Ge_2O≡Ge• dangling bond with added NH2, near the Al2O3/Ge(001) interface, 0.8 Å into the Ge from interface 1, the upper (001) face of Ge against Al2O3 by r2SCAN (remark: one site in one model; the site was built around H, so may be tight; a lower structure may be missing; the passivant also bonds to other atoms; not checked against measurements) -> E_pass with N2 and H2 molecules, E_F at midgap of Ge, negative means exothermic -1.78 eV, energy of the passivation reaction consuming NH3 and liberating 1/2 H2, for a Fermi level in the middle of the Ge gap (negative values exothermic) -0.79 eV